Formula, System, Method, Remark, "Change in charged-state formation energy at EF = VBM, q = -2, hydrostatic ΔV/V = -1.5% [meV]", "Change in charged-state formation energy at EF = VBM, q = -2, hydrostatic ΔV/V = +1.5% [meV]", "ΔE_form (-2% biaxial strain, (001) plane, q = -2, EF at VBM) [meV]", "ΔE_form (+2% biaxial strain, (001) plane, q = -2, EF at VBM) [meV]", "Change in defect formation energy at -1% strain under uniaxial stress along [100], charge state -2, Fermi level at the VBM [meV]", "Change in defect formation energy at +1% strain under uniaxial stress along [100], charge state -2, Fermi level at the VBM [meV]"
monoclinic ZrO2, "Ca_Zr-Nb_Zr complex, most favourable atomic arrangement for each defect charge", HSE, the supercell may bias an open shell's anisotropy; not checked against measurements, 112, -88, 409, -338, 107, -108